{"compound": "AlGaN2", "space_group": "Pmc21", "method": "DFT-PBEsol", "lattice constant a [Å]": 3.148, "length of lattice vector b [Å]": 5.441, "c lattice constant [Å]": 5.097, "ρ_calc [g/cc]": 4.745, "mean NN distance [Å]": 1.905, "minimum nearest-neighbour distance [Å]": 1.890}
{"compound": "As3Ga2In", "space_group": "P21", "system": "Si substitutional on Ga (Si_Ga) (site 1 of 2), site fraction 1/8", "method": "DFT-PBEsol", "lattice constant a [Å]": 4.160, "length of lattice vector b [Å]": 6.679, "c lattice constant [Å]": 10.82, "average nearest-neighbor distance at the 4-coordinate dopant site [Å]": 2.417, "ΔV_atom/V_atom [%]": -0.249}